KRb2Bi (F-43m)
functional: DFT-LDA
remark: doubtful: the cell and its end members may not have kept one structure
mixing enthalpy with respect to Fm-3m Rb3Bi and Fm-3m K3Bi: -7.337 meV/atom